Computed values

K₆FeSb₅S₁₂ (space group C2) by r2SCAN+rVV10 -> shear modulus μ 9 GPa, modulus of elasticity 24 GPa
TiTa₂Sn₂C₂ (space group P-3m1), (0001)-oriented surface by r2SCAN meta-GGA -> E_surf 0.11 J m⁻²